Simulation summary

formula & symmetry & theory & assured complexity factor of the holes in HSE06 & assured density-of-states mass of the holes in HSE06 [mₑ] & complexity factor of the electrons in HSE06 & electron mass in HSE06, in the lightest direction [mₑ] & electron mass in HSE06, in the heaviest direction [mₑ] & least vertical distance from the electrons' band to the next, near its edge, in HSE06 [eV] \\
\hline
CaPbSe2 & P4/mmm & DFT-HSE06 & 1.6 & 0.11 & 1.7 & 0.07 & 0.08 & 1.27 \\